Calculated properties

At the r2SCAN with HSE06 band edges level, a nitrogen interstitial defect (N_{i}) in Zn4SeS3 [P-43m, #215] (alloy with an ordered atomic arrangement) (remark: a lower state may be missing; the host's gap may be too narrow) shows a (+1/0) donor level above the valence band of 1.01 eV, a (+1/0) donor level below the conduction band of 2.02 eV, a (0/-1) acceptor level above the valence band of 2.09 eV and a (0/-1) acceptor level below the conduction band of 0.94 eV.
At the G0W0@r2SCAN + r2SCAN relaxation energies level, substitutional silver on the niobium site (Ag_{Nb}) in B-niobium pentoxide [C2/c, #15] (remark: less sure for a partly filled d or f shell; the host's gap is unsure; not converged with the cell's size; not checked against measurements) shows a (-3/-4) transition level above the valence band of 2.80 eV.
According to r2SCAN with HSE06 band edges, substitutional sulfur on the oxygen site (S_{O}) in zirconium silicate [I4_1/amd, #141] (remark: an unsure finite-size correction; the host's gap may be too narrow) has a (+4/+2) transition level above the valence band of 1.35 eV and a (+4/+2) transition level below the conduction band of 5.09 eV.
According to r2SCAN+rVV10 with HSE06 band edges, substitutional zinc on the molybdenum site (Zn_{Mo}) in 2H-molybdenum ditelluride (remark: not converged with the cell's size) has a (+1/0) donor level above the valence band of 0.34 eV, a (+1/0) donor level below the conduction band of 0.85 eV, a (0/-1) acceptor level above the valence band of 0.66 eV and a (0/-1) acceptor level below the conduction band of 0.53 eV.
According to DD-RSH-CAM, a gold interstitial defect (Au_{i}) in magnesium aluminate spinel (remark: a lower state may be missing; spin-orbit coupling matters here, and is left out; less sure for a partly filled d or f shell; an unsure finite-size correction; the carriers may be the host's own; a charge may not be stable; the host's gap may be too wide; this method missed its lab check) has a (+5/+4) transition level above the valence band of 1.35 eV and a (+5/+4) transition level below the conduction band of 7.88 eV.
According to dielectric-dependent range-separated hybrid r2SCAN, the Ni adatom on freestanding monolayer 2H-MoS2 under 2% biaxial tensile strain (remark: such values missed their lab check) has a (+1/0) donor level above the valence band of 0.49 eV, a (+1/0) donor level below the conduction band of 1.74 eV and a vacuum-referenced (+1/0) charge transition level of -6.01 eV.
At the PBEsol on r2SCAN geometries level, an extra Fe atom in amorphous Al2O3 (mean over cells' lowest sites) (remark: not checked against measurements; a learned potential made the glass) shows a (+3/+2) triple donor level above the valence band of 0.51 eV, a (+2/+1) double donor level above the valence band of 2.40 eV, a (+1/0) donor level above the valence band of 3.13 eV and a (0/-1) acceptor level above the valence band of 3.37 eV.
At the dielectric-dependent range-separated hybrid r2SCAN level, P_O in free-standing monolayer BiOCl (remark: such values missed their lab check) shows a (+1/-1) transition level above the valence band of 2.92 eV, a (+1/-1) transition level below the conduction band of 2.01 eV and a vacuum-referenced (+1/-1) charge transition level of -5.88 eV.
At the HISS level, a pair made of a vacant oxygen site and a vacant zinc site (Va_{O}–Va_{Zn}) in wurtzite zinc oxide (total spin moment of 1 μB in the +1 charge state and 0 μB in the 0 charge state) (remark: this method missed its lab check) shows a (+1/0) donor level above the valence band of 0.96 eV and a (+1/0) donor level below the conduction band of 2.50 eV.
At the r2SCAN with HSE06 band edges level, K on Zr's site in monoclinic ZrO2 [P21/c] (remark: a charge may not be stable; the host's gap may be too narrow; the carriers probably lie mostly on the host's atoms) shows a (+1/0) donor level above the valence band of 1.25 eV and a (+1/0) donor level below the conduction band of 3.96 eV.
According to HISS, a pair made of substitutional fluorine on the oxygen site and substitutional lutetium on the hafnium site (F_{O}–Lu_{Hf}) in m-hafnium oxide (at the O site with 3 Hf neighbors (average distance 2.08 Å), spin moment 1 μB in the +1 charge state and 0 μB in the 0 charge state) (remark: the host itself traps this carrier about as well; this method missed its lab check) has a (+1/0) donor level above the valence band of 0.74 eV and a (+1/0) donor level below the conduction band of 5.83 eV.
At the HSE06 hybrid DFT level, substitutional scandium on the tungsten site (Sc_{W}) in tungsten trioxide [P2_1/c, #14] (remark: less sure for a partly filled d or f shell; a charge may not be stable; the host's gap is unsure) shows a (+3/+2) triple donor level above the valence band of 0.26 eV, a (+3/+2) triple donor level below the conduction band of 2.90 eV, a (+2/+1) double donor level above the valence band of 1.02 eV, a (+2/+1) double donor level below the conduction band of 2.15 eV, a (+1/0) donor level above the valence band of 1.10 eV and a (+1/0) donor level below the conduction band of 2.06 eV.
At the dielectric-dependent range-separated hybrid r2SCAN level, interstitial H inside the layer in free-standing monolayer GaSe (remark: such values missed their lab check) shows a (+1/-1) transition level above the valence band of 2.04 eV, a (+1/-1) transition level below the conduction band of 1.70 eV and a vacuum-referenced (+1/-1) charge transition level of -4.76 eV.
At the HISS level, interstitial O in hexagonal La2O3 [P-3m1] (net spin 0 μB at charge 0 and 1 μB at charge -1, in a metastable form at charge 0) (remark: one charge is never the lowest (negative U); this method missed its lab check) shows a (0/-1) acceptor level above the valence band of 2.64 eV and a (0/-1) acceptor level below the conduction band of 3.25 eV.
According to DD-RSH-CAM, substitutional boron on the magnesium site (B_{Mg}) in magnesium zinc selenide MgZn7Se8 [F-43m, #216] (alloy with an ordered atomic arrangement) (remark: a charge may not be stable; this method missed its lab check) has a (+1/-1) transition level above the valence band of 3.17 eV and a (+1/-1) transition level below the conduction band of 0.03 eV.
According to DD-RSH-CAM, a boron interstitial defect (B_{i}) in yttrium aluminum garnet (YAG) (remark: a lower state may be missing; the carriers may be the host's own; a charge may not be stable; the host's gap may be too wide; this method missed its lab check) has a (-2/-3) triple acceptor level above the valence band of 7.26 eV and a (-2/-3) triple acceptor level below the conduction band of 0.81 eV.
According to HISS, substitutional vanadium on the germanium site in argutite (germanium dioxide) (total spin moment of 0 μB in the +1 charge state and 1 μB in the 0 charge state) (remark: this method missed its lab check) has a (+1/0) donor level above the valence band of 0.82 eV and a (+1/0) donor level below the conduction band of 4.22 eV.
At the r2SCAN with HSE06 band edges level, Cr on Pb's site in PbZrO3 [Pbam] (on the 4g site with 4 O neighbours at a mean 2.50 Å) (remark: less sure for a partly filled d or f shell; the host's gap is unsure; this method missed its lab check) shows a (+3/+1) transition level above the valence band of 1.14 eV, a (+3/+1) transition level below the conduction band of 2.72 eV, a (+1/0) donor level above the valence band of 2.45 eV and a (+1/0) donor level below the conduction band of 1.41 eV.
According to DD-r2SCAN, a pair made of substitutional titanium on the silicon site and a vacant nitrogen site (Ti_{Si}–Va_{N}) in β-silicon nitride [P6_3/m, #176] (minimum-energy configuration at every charge state) (remark: not checked against measurements) has a (0/-1) acceptor level above the valence band of 3.47 eV, a linear pressure coefficient of ε(0/-1) − E_VBM of 11 meV/GPa and a rate of change with pressure of E_C − E_T for the (0/-1) level of 3 meV/GPa.
According to r2SCAN meta-GGA, a pair made of substitutional tungsten on the indium site and a zinc-on-gallium antisite defect (W_{In}–Zn_{Ga}) in IGZO [P2/m, #10] (cation-ordered structure, In site coordinated by 6 O, average distance 2.19 Å, total magnetic moment 0 μB for q = +2 and 1 μB for q = +1) (remark: this method missed its lab check) has a (+2/+1) double donor level above the valence band of 1.59 eV and a (+2/+1) double donor level below the conduction band of 0.20 eV.
At the dielectric-dependent range-separated hybrid r2SCAN level, free-standing SnO monolayer with an O adatom (remark: the adatom has sunk in, nearly as a split interstitial; one charge is never the lowest in HSE06 (negative U); such values missed their lab check) shows a (0/-1) acceptor level above the valence band of 3.61 eV, a (0/-1) acceptor level below the conduction band of 2.01 eV and a vacuum-referenced (0/-1) charge transition level of -3.44 eV.
According to r2SCAN+rVV10 with HSE06 band edges, a phosphorus interstitial defect (P_{i}) in rhombohedral bismuth selenide (remark: a lower state may be missing; spin-orbit coupling matters here, and is left out; this method missed its lab check) has a (+3/+1) transition level above the valence band of 0.65 eV, a (+3/+1) transition level below the conduction band of 0.16 eV, a (+1/-1) transition level above the valence band of 0.66 eV and a (+1/-1) transition level below the conduction band of 0.15 eV.
At the DD-r2SCAN level, Be on Ga's site next to Ti on Ga's site in β-Ga2O3 [C2/m] (in its lowest form at each charge) (remark: its two charges lie on unlike sites or axes; not checked against measurements) shows a (+1/0) donor level above the valence band of 1.47 eV, a linear pressure coefficient of ε(+1/0) − E_VBM of -8 meV/GPa and a rate of change with pressure of E_C − E_T for the (+1/0) level of 53 meV/GPa.
At the HSE06 hybrid DFT level, a silicon interstitial defect (Si_{i}) in magnesium zinc selenide MgZn3Se4 [P-43m, #215] (alloy with an ordered atomic arrangement) (remark: a lower state may be missing; the guest may have taken a host atom's site; the host's gap may be too narrow; this method missed its lab check) shows a (+4/+2) transition level above the valence band of 0.75 eV and a (+4/+2) transition level below the conduction band of 1.89 eV.
According to DD-r2SCAN, a pair made of substitutional magnesium on the silicon site and substitutional phosphorus on the carbon site (Mg_{Si}–P_{C}) in 4H-silicon carbide (on the quasi-cubic site of C and the quasi-cubic site of Si, net spin 3 μB at charge +2 and 2 μB at charge +1) (remark: the spin is unsure) has a (+2/+1) double donor level above the valence band of 0.22 eV and a (+2/+1) double donor level below the conduction band of 3.28 eV.
At the HSE06 hybrid DFT level, substitutional manganese on the gallium site (Mn_{Ga}) in gallium aluminum antimonide GaAlSb2 [P-4m2, #115] (alloy with an ordered atomic arrangement) (remark: spin-orbit coupling matters here, and is left out; may be too deep; less sure for a partly filled d or f shell; this method missed its lab check) shows a (0/-1) acceptor level above the valence band of 0.11 eV and a (0/-1) acceptor level below the conduction band of 0.98 eV.
At the HSE06 hybrid DFT level, substitutional cobalt on the hafnium site (Co_{Hf}) in zircon-type hafnium silicate (minimum-energy configuration at every charge state) (remark: not checked against measurements) shows a (0/-1) acceptor level above the valence band of 0.89 eV, a linear pressure coefficient of ε(0/-1) − E_VBM of -1 meV/GPa and a rate of change with pressure of E_C − E_T for the (0/-1) level of 25 meV/GPa.
According to PBEsol on r2SCAN geometries, a single Ge interstitial in silicon-rich amorphous SiN:H with 13% H content (average of the lowest-energy sites of the cells) (remark: not checked against measurements; the glass is a bond-switching model; a charge between them is left out, as it didn't stay on the guest; inside a band) has a (+4/+2) transition level above the valence band of -0.67 eV.
At the HSE06 hybrid DFT level, a pair made of substitutional carbon on the oxygen site and a copper interstitial defect (C_{O}–Cu_{i}) in α-quartz silica [P3_221, #154] (minimum-energy configuration at every charge state) (remark: not checked against measurements) shows a (0/-1) acceptor level above the valence band of 5.27 eV, a linear pressure coefficient of ε(0/-1) − E_VBM of -10 meV/GPa and a rate of change with pressure of E_C − E_T for the (0/-1) level of 116 meV/GPa.
At the DD-PBE0 on r2SCAN geometries level, an added Rh atom in a-Si:H (H content 10 at.%) (average of the lowest-energy sites of the cells) (remark: not checked against measurements; a learned potential made the glass; a charge between them is left out, as it didn't stay on the guest) shows a (+1/-1) transition level above the valence band of 0.71 eV.
At the HSE06 on r2SCAN geometries level, nickel interstitial in amorphous Hf2Si2O5N2 (average of the lowest-energy sites of the cells) (remark: not checked against measurements; a learned potential made the glass) shows a (+2/+1) double donor level above the valence band of 2.15 eV, a (+1/0) donor level above the valence band of 2.89 eV and a (0/-1) acceptor level above the valence band of 3.52 eV.
At the r2SCAN with HSE06 band edges level, a palladium interstitial defect (Pd_{i}) in scandium aluminum nitride ScAl7N8 [Cm, #8] (alloy with an ordered atomic arrangement) (remark: a lower state may be missing; not converged with the cell's size; less sure for a partly filled d or f shell; the host's gap may be too narrow) shows a (+1/0) donor level above the valence band of 1.85 eV and a (+1/0) donor level below the conduction band of 3.49 eV.